First-principles data

GaN(0001), with three Cl for every four top Ga atoms, one impact of a neutral 35 eV Ar atom, incident along the normal, on a line that passes 1.42 Å from Cl 1.8 Å above the top and 0.16 Å from Ga 0.1 Å below the top, slab at 0 K, depths below the host's highest atom, negative above it
functional: r²SCAN molecular dynamics
remark: the total energy wasn't well conserved; one trajectory, not a mean
projectile kinetic energy Ek at time 34.6 fs: 16.48 eV
projectile kinetic energy Ek at time 39.3 fs: 10.80 eV
projectile kinetic energy Ek at time 58.1 fs: 2.33 eV
projectile kinetic energy Ek at time 108.5 fs: 4.36 eV
projectile kinetic energy Ek at time 147.5 fs: 5.63 eV
projectile kinetic energy Ek at time 172.2 fs: 5.80 eV